First-principles data

compound, symmetry, theory, remark, enthalpy of formation [eV per atom]
AsP3Te6, Pm, HSE06+D3(BJ), -, 0.1
RbKZnO2, I4mm, revTPSS, doubtful: it includes the strain energy of another functional's geometry, -1.2